Relaxed structures from a DFT study of Sn on In's site next to interstitial H in InP (F-43m)

They can include metastable forms, forms that only their symmetry keeps from distorting, and reference structures, such as a clean host or a free molecule. Many lattices were held, and may come from another functional. Learned potentials proposed many of the starting structures, and made any amorphous part.

A supercell with the defect (1 H, 31 In, 32 P and 1 Sn atoms), relaxed in r2SCAN:
65
Lattice="0 0 11.8134 0 11.8135 0 -11.8135 0 0" pbc="T T T"
In -5.906 5.908 -0.001
In -5.945 11.765 0
Sn -0.125 5.718 0.189
P -10.333 7.388 1.41
P -4.492 1.405 1.483
P -10.327 1.492 1.459
P -7.381 4.433 1.474
P -4.435 7.407 1.463
P -7.415 10.32 1.481
P -1.473 10.343 1.473
P -1.977 3.968 1.939
H -2.841 3.154 2.754
In -8.869 0.01 2.948
In -8.862 5.936 2.924
In -11.79 8.863 2.917
In -11.769 2.874 3.033
In -5.917 2.952 2.954
In -5.918 8.873 2.951
In -2.952 11.806 2.967
In -3.067 5.982 3.054
P -7.389 1.474 4.433
P -10.327 4.447 4.415
P -7.378 7.379 4.43
P -1.459 7.404 4.418
P -10.333 10.332 4.424
P -4.431 10.326 4.438
P -1.457 1.403 4.504
P -4.492 4.424 4.502
In -5.908 0 5.906
In -2.952 2.94 5.915
In -8.869 2.958 5.897
In -0.004 5.909 5.896
In -8.85 8.867 5.891
In -2.946 8.862 5.911
In -5.945 5.906 5.955
In -11.802 11.764 5.956
P -10.334 1.483 7.388
P -4.431 1.468 7.394
P -7.415 4.425 7.4
P -1.473 4.434 7.378
P -10.33 7.391 7.364
P -4.414 7.377 7.389
P -7.379 10.335 7.384
P -1.475 10.304 7.417
In -5.918 2.955 8.847
In -5.881 8.871 8.849
In -8.851 0.015 8.852
In -11.791 2.99 8.858
In -8.855 5.94 8.854
In -2.916 5.927 8.873
In -11.79 8.847 8.874
In -2.946 11.81 8.858
P -7.378 1.476 10.341
P -1.46 1.489 10.317
P -4.436 4.444 10.312
P -10.333 4.497 10.333
P -7.358 7.395 10.325
P -4.414 10.331 10.343
P -10.33 10.357 10.329
P -1.392 7.349 10.372
In -3.068 2.854 11.738
In -0.004 0.011 11.81
In -8.862 2.982 11.784
In -2.916 8.848 11.794
In -8.855 8.866 11.779

A supercell with the defect (1 H, 31 In, 32 P and 1 Sn atoms), relaxed in HSE06:
65
Lattice="0 0 11.8134 0 11.8135 0 -11.8135 0 0" pbc="T T T"
In -5.942 11.767 0.002
Sn -0.124 5.722 0.185
P -10.333 7.388 1.409
P -4.489 1.409 1.484
P -10.327 1.491 1.459
P -7.382 4.434 1.473
P -4.436 7.407 1.464
P -7.413 10.322 1.481
P -1.473 10.342 1.473
P -1.984 3.959 1.947
H -2.847 3.143 2.763
In -8.868 0.009 2.948
In -8.863 5.935 2.923
In -11.79 8.862 2.918
In -11.767 2.874 3.033
In -5.919 2.952 2.955
In -5.918 8.872 2.953
In -2.951 11.805 2.967
In -3.066 5.982 3.053
P -7.391 1.474 4.433
P -10.327 4.447 4.416
P -7.378 7.378 4.43
P -1.461 7.404 4.419
P -10.333 10.333 4.423
P -4.432 10.327 4.438
P -1.457 1.406 4.501
P -4.489 4.423 4.497
In -5.909 0 5.906
In -2.951 2.94 5.916
In -8.869 2.958 5.898
In -0.004 5.91 5.896
In -8.85 8.867 5.891
In -2.946 8.862 5.912
In -5.942 5.904 5.953
In -11.802 11.767 5.953
P -10.334 1.483 7.388
P -4.432 1.469 7.393
P -7.413 4.425 7.399
P -1.473 4.434 7.378
P -10.33 7.391 7.363
P -4.414 7.377 7.389
P -7.379 10.336 7.384
P -1.474 10.306 7.414
In -5.918 2.954 8.848
In -5.881 8.871 8.849
In -8.85 0.015 8.853
In -11.791 2.989 8.859
In -8.854 5.939 8.853
In -2.915 5.927 8.874
In -11.788 8.849 8.872
In -2.946 11.81 8.857
P -7.379 1.476 10.342
P -1.461 1.488 10.316
P -4.436 4.443 10.313
P -10.333 4.498 10.331
P -7.359 7.396 10.324
P -4.413 10.331 10.343
P -10.33 10.357 10.33
P -1.392 7.352 10.368
In -3.067 2.854 11.738
In -0.005 0.01 11.811
In -8.864 2.983 11.784
In -5.907 5.908 11.812
In -2.915 8.847 11.794
In -8.854 8.867 11.781

A supercell with the defect (1 H, 31 In, 32 P and 1 Sn atoms), relaxed in PBEsol:
65
Lattice="0 0 11.8134 0 11.8135 0 -11.8135 0 0" pbc="T T T"
In -5.907 5.907 0.001
In -5.937 11.77 0.008
Sn -0.131 5.702 0.207
P -10.338 7.387 1.412
P -4.48 1.416 1.486
P -10.326 1.491 1.458
P -7.384 4.433 1.473
P -4.439 7.412 1.461
P -7.416 10.323 1.481
P -1.475 10.343 1.473
P -1.978 3.973 1.933
H -2.869 3.149 2.756
In -8.863 5.938 2.925
In -11.79 8.866 2.918
In -8.87 0.012 2.951
In -11.768 2.879 3.028
In -5.916 2.954 2.952
In -5.92 8.875 2.952
In -2.95 11.807 2.969
In -3.065 5.991 3.051
P -7.386 1.475 4.432
P -10.326 4.448 4.415
P -7.376 7.377 4.431
P -1.457 7.408 4.42
P -10.332 10.332 4.425
P -4.431 10.327 4.438
P -1.453 1.407 4.499
P -4.481 4.42 4.491
In -5.908 0 5.907
In -2.95 2.937 5.914
In -8.87 2.956 5.895
In -0.005 5.909 5.897
In -8.849 8.865 5.892
In -2.946 8.863 5.912
In -5.938 5.898 5.95
In -11.801 11.766 5.954
P -10.331 1.482 7.388
P -4.431 1.469 7.393
P -7.417 4.426 7.397
P -1.475 4.435 7.377
P -10.331 7.389 7.366
P -4.415 7.376 7.387
P -7.38 10.335 7.385
P -1.474 10.303 7.416
In -5.92 2.955 8.846
In -5.882 8.87 8.85
In -8.849 0.014 8.856
In -11.79 2.991 8.852
In -8.856 5.937 8.857
In -2.916 5.93 8.873
In -11.791 8.844 8.876
In -2.947 11.808 8.857
P -7.375 1.475 10.344
P -1.456 1.487 10.311
P -4.439 4.446 10.308
P -10.339 4.496 10.334
P -7.358 7.394 10.326
P -4.415 10.332 10.344
P -10.331 10.354 10.331
P -1.39 7.341 10.379
In -3.065 2.856 11.727
In -0.005 0.01 11.811
In -8.863 2.982 11.782
In -2.916 8.847 11.791
In -8.855 8.864 11.782

A supercell with the defect (1 H, 31 In, 32 P and 1 Sn atoms), relaxed in RPBE:
65
Lattice="0 0 11.8134 0 11.8135 0 -11.8135 0 0" pbc="T T T"
In -0.006 0.01 -0.001
In -5.907 5.906 0.001
In -5.946 11.761 0.005
Sn -0.148 5.684 0.223
P -10.346 7.379 1.4
P -4.488 1.41 1.481
P -10.324 1.493 1.454
P -7.385 4.433 1.473
P -4.437 7.412 1.458
P -7.422 10.316 1.483
P -1.476 10.343 1.472
P -1.98 3.97 1.937
H -2.859 3.15 2.757
In -8.87 0.014 2.95
In -8.865 5.944 2.919
In -11.786 8.865 2.911
In -11.763 2.877 3.029
In -5.915 2.956 2.95
In -5.918 8.875 2.952
In -2.95 11.811 2.967
In -3.066 5.996 3.053
P -7.385 1.476 4.432
P -10.325 4.453 4.413
P -7.375 7.376 4.43
P -1.453 7.41 4.418
P -10.333 10.333 4.423
P -4.429 10.328 4.438
P -1.45 1.403 4.503
P -4.488 4.425 4.497
In -5.908 0 5.907
In -2.951 2.939 5.909
In -8.87 2.958 5.893
In -0.006 5.908 5.896
In -8.848 8.868 5.889
In -2.945 8.862 5.91
In -5.946 5.902 5.959
In -11.803 11.758 5.961
P -10.334 1.484 7.386
P -4.429 1.468 7.392
P -7.422 4.424 7.405
P -1.476 4.435 7.377
P -10.33 7.391 7.361
P -4.412 7.375 7.389
P -7.379 10.335 7.385
P -1.475 10.296 7.425
In -5.918 2.954 8.845
In -5.878 8.873 8.848
In -8.848 0.019 8.851
In -11.787 2.996 8.854
In -8.859 5.946 8.86
In -2.911 5.933 8.877
In -11.786 8.838 8.883
In -2.945 11.81 8.858
P -7.375 1.477 10.343
P -1.453 1.489 10.31
P -4.437 4.448 10.308
P -10.346 4.507 10.341
P -7.353 7.396 10.325
P -4.411 10.332 10.346
P -10.33 10.36 10.329
P -1.378 7.331 10.389
In -3.066 2.854 11.724
In -8.866 2.987 11.776
In -2.91 8.843 11.787
In -8.86 8.861 11.774
